B4C [Cm], interstitial P atom
functional: DD-RSH-CAM
remark: a lower state may be missing; this method missed its lab check
highest stable charge q: 3 e
lowest stable charge state: -3 e

gaseous WCl5(NHtBu), name: (tert-butylamido)pentachlorotungsten
functional: ωB97M-V without VV10//ωB97X-D3(BJ)
μ: 5.42 D

Al3Y [P63/mmc], randomly placed Al atoms on Y sites, 6.2 per 100 lattice sites, or 25% of the Y sites
functional: DFT-PBEsol
crystallographic density Dx: 3.45 g/cm^3
volume dilatation referred to a perfect lattice of as many sites (uncertain by no less than 0.5 percentage points): -3.2 %

a-InGaZnO (In:Ga:Zn = 1:1:2), O atom (bonded to 1 In, 1 Ga and 1 Zn; to 2 In, 1 Ga and 1 Zn without the defect; 2.43 Å from the defect) at an O vacancy with one H 3.1 Å away (charge -1; as H on metal; the missing O was bonded to 1 In, 1 Ga and 2 Zn; the metals nearest to the vacant site are In at 1.7 Å, In at 2.1 Å, Zn at 2.2 Å, Ga at 2.7 Å and Zn at 3.2 Å)
functional: DFT (r2SCAN)
remark: such values missed their lab check; a learned potential made the glass; metals trap two of the electrons, and in HSE06 such forms are almost never as stable as charge +1; includes a lasting rearrangement of the glass
oxygen-17 quadrupolar coupling C_Q: 4.44 MHz
quadrupole asymmetry parameter η: 0.54

cation-codoped polar orthorhombic Hf0.5Zr0.5O2 containing Mg (6.25% of cation sites) and W (6.25% of cation sites), fully relaxed, single Hf14Zr14Mg2W2O64 SQS
functional: DFT (LDA)
remark: not checked against measurements
mean high-frequency relative permittivity: 5.42

single H atom on NiSi(111) (Ni/Si termination) with 8.6 preadsorbed CO per nm², surface cell area 1.16 nm²
functional: rev-vdW-DF2
remark: the surface itself rearranges
shortest H-Si distance (adsorbate H, surface Si): 1.50 Å

unpassivated In0.5Ga0.5As(110) surface, etch step *Ga + *AsH2 + HF(g) → *Ga-F + AsH3(g) (HF turning AsH2 into AsH3, with its F going to Ga; once the site has reacted with 2 HF), 1.46 nm² surface cell
functional: HSE06-D3(BJ)//r2SCAN+rVV10
remark: not checked against measurements; a better way to the gas may need less; the alloy is an ordered stand-in
E_des of the gaseous product: 1.03 eV

a-InGaZnO4 cooled at a rate of 270 × 10¹² K/s, O atom (neighbours Ga at 1.85 Å (which has 4 O), In at 2.06 Å (5 O), In at 2.14 Å (6 O)), quenched, defect-free, sample ID 5, 1 eV broadening applied, energy calibrant: measured ZnO peak
functional: LAK with a full core hole on r2SCAN geometries
remark: such values missed their lab check; a learned potential made the glass
photon energy at which the O K-edge absorption cross section first reaches 0.25 Mb: 531.89 eV
O K-edge XAS centroid (528–548 eV): 538.59 eV
O K-edge XAS peak position (1st of 3 peaks): 533.4 eV
O K-edge photoabsorption peak location (no. 2 of 3): 540.1 eV
energy of the 3rd of 3 absorption maxima at the oxygen K edge: 545.3 eV

CH4 on silicon-terminated tetragonal WSi2(112) with a pre-existing CH3 coverage of 4.8 per nm², surface cell area 1.24 nm²
functional: optB88-vdW//rev-vdW-DF2
remark: the same calculation in rev-vdW-DF2 missed its lab check on clean surfaces
chemisorption or physisorption energy (negative if bound): -0.18 eV
shift in adsorption energy vs. the clean surface (positive if weaker): 0.01 eV

solid MgO [Fm-3m], etch reaction MgO(s) + 2 HCl(g) + DME(g) → MgCl2(DME)(g) + H2O(g) (DME = 1,2-dimethoxyethane)
functional: r2SCAN+rVV10
overall reaction energy, normalised to the number of atoms removed: -0.39 eV

CH3OH(ads) → CH3(ads) + OH(ads) on mixed-terminated (Hf/N) HfN(100)
functional: rev-vdW-DF2
C-O separation at the saddle point for the dissociating bond: 1.93 Å
ν‡ (magnitude of the imaginary frequency, fixed slab): 523 cm^-1
net QTAIM charge on the adsorbate in the transition state: -0.46 e
E_ZPE(TS) − E_ZPE(IS): -0.16 eV

a regular Si-Si bond with added F near the interface of SiO2 on Si0.75Ge0.25(001) strained to Si, 1.6 Å into the Si0.75Ge0.25 from interface 1
functional: hybrid DFT (HSE06)
remark: one site in one model; its depth differs with its charge
spin-only total magnetic moment of the supercell, charge state 0: 1 Bohr magnetons
shortest bond distance from the F atom, to a neighbouring Si, charge state 0: 1.636 Å
IAO charge of the F atom, charge state 0: -0.55 e
maximum on-site spin moment from Hirshfeld partitioning, on Ge, charge state 0: 0.27 Bohr magnetons